Calculated properties

formula, space group, functional, remark, undoped Seebeck coefficient α at 600 K (scattering rate ∝ DOS) [μV K⁻¹], undoped Seebeck coefficient α at 900 K (scattering rate ∝ DOS) [μV K⁻¹]
Ag2CdSnS4, I-42m, r2SCAN + SOC, "The undoped crystal's own electrons and holes change the coefficient by 10 μV/K or more up to 10¹⁸ per cm³ at 600 K and up to 10¹⁹ at 900 K, and the second set's often at heavier doping and lower temperature too. Those values, of which some even have their sign reversed, hang on the gap, and on giving electrons and holes the same relaxation time. r2SCAN usually makes a gap too narrow. HSE06 gives these bands a gap of 1.31 eV", -515, -330